Calculated properties

| formula | system | functional | remark | result |
|---|---|---|---|---|
| Se-site-doped 2H-WSe2 (P63/mmc) with an atomic ratio As/(Se + As) of 1.56% (5.0×10²⁰ cm⁻³) | layered bulk, neutral dopants in a periodic supercell, undoped r2SCAN+rVV10 lattice parameters, without SOC | r2SCAN on r2SCAN+rVV10 geometries | the same calculation in HSE06 missed its lab check | optical effective mass along c of the undoped host in the rigid-band approximation at the same hole concentration 1.22 mₑ; optical mass m*_opt normal to c (undoped host, rigid bands, same hole concentration) 0.778 mₑ |
| Sb-doped Si3Ge (P-4m2, 6.25% of Ge sites substituted, 7.5×10²⁰ cm⁻³) | periodically doped ordered alloy, neutral impurities, r2SCAN cell parameters from before doping, excluding SOC | TASK on r2SCAN geometries | the same calculation in HSE06 missed its lab check | conductivity effective mass along c (pristine host, rigid-band model, same electron density) 0.404 mₑ; basal-plane (⊥ c) electron conductivity mass of the pristine host under equivalent rigid-band n-type doping 0.450 mₑ |
| SnO2 (P42/mnm) heavily doped with As to 1.7×10²¹ cm⁻³ (6.25% substitution of Sn) | periodic charge-neutral doping, pristine r2SCAN lattice constants, SOC not included | LAK on r2SCAN geometries | the same calculation in HSE06 missed its lab check | conductivity effective mass along c (pristine host, rigid-band model, same electron density) 0.397 mₑ; basal-plane (⊥ c) electron conductivity mass of the pristine host under equivalent rigid-band n-type doping 0.489 mₑ |
| N-doped 4H-SiC (P6₃mc, 1.56% of C sites substituted, 7.6×10²⁰ cm⁻³) | uncharged dopants in a regular array, each on a quasi-cubic site next to 4 silicon atoms, r2SCAN lattice as before doping, 3m symmetry at the dopant, SOC ignored | HSE06 on r2SCAN geometries | this method missed its lab check; another form is close in energy, and other methods may prefer it | conductivity effective mass along c (pristine host, rigid-band model, same electron density) 0.559 mₑ; basal-plane (⊥ c) electron conductivity mass of the pristine host under equivalent rigid-band n-type doping 0.364 mₑ |
| ZnO:Si (P6₃mc) with [Si] = 5.9×10²⁰ cm⁻³ (1.39% of Zn sites) | periodic charge-neutral doping, pristine r2SCAN lattice constants, SOC not included | TASK on r2SCAN geometries | the same calculation in HSE06 missed its lab check | conductivity effective mass along c (pristine host, rigid-band model, same electron density) 0.447 mₑ; basal-plane (⊥ c) electron conductivity mass of the pristine host under equivalent rigid-band n-type doping 0.467 mₑ |
| SnO2 (P42/mnm) heavily doped with F to 1.7×10²¹ cm⁻³ (3.12% substitution of O) | periodic charge-neutral doping, pristine r2SCAN lattice constants, SOC not included | HSE06 on r2SCAN geometries | this method missed its lab check | conductivity effective mass along c (pristine host, rigid-band model, same electron density) 0.376 mₑ; basal-plane (⊥ c) electron conductivity mass of the pristine host under equivalent rigid-band n-type doping 0.463 mₑ |
| Mo-site-doped 2H-MoSe2 (P63/mmc) with an atomic ratio V/(Mo + V) of 2% (3.2×10²⁰ cm⁻³) | layered bulk, neutral dopants in a periodic supercell, undoped r2SCAN+rVV10 lattice parameters, without SOC | TASK on r2SCAN+rVV10 geometries | the same calculation in HSE06 missed its lab check | optical effective mass along c of the undoped host in the rigid-band approximation at the same hole concentration 1.13 mₑ; optical mass m*_opt normal to c (undoped host, rigid bands, same hole concentration) 0.826 mₑ |
| S-site-doped 2H-WS2 (P63/mmc) with an atomic ratio N/(S + N) of 1.56% (5.7×10²⁰ cm⁻³) | layered bulk, neutral dopants in a periodic supercell, undoped r2SCAN+rVV10 lattice parameters, without SOC | TASK on r2SCAN+rVV10 geometries | the same calculation in HSE06 missed its lab check | optical effective mass along c of the undoped host in the rigid-band approximation at the same hole concentration 0.914 mₑ; optical mass m*_opt normal to c (undoped host, rigid bands, same hole concentration) 0.675 mₑ |